formula & space group & case & method & remark & result \\
\hline
Cu5NiSn2 & Pmm2 & -1.2% uniaxial strain along [001] & r2SCAN meta-GGA & doubtful & strain energy 0.763 meV atom⁻¹ \\
tetragonal YC$_{2}$ & - & ε$_{biax}$ = +3% in the (100) plane, all other strains zero & DFT (PBE) & doubtful & strain energy 23.96 meV atom⁻¹ \\
10H-ZnS & - & +1.6% (0001) biaxial strain & Stillinger-Weber (force field) & - & strain energy 2.920 meV atom⁻¹; ⟨σ$_{∥}$⟩ (tension positive) 1.477 GPa \\
MgZnO2 & R3m & -2.25% biaxial strain in the (10-10) plane, other dimensions held & PET-OMAD-S (machine-learned potential) & - & strain energy 11.43 meV atom⁻¹; ⟨σ$_{∥}$⟩ (tension positive) -7.126 GPa \\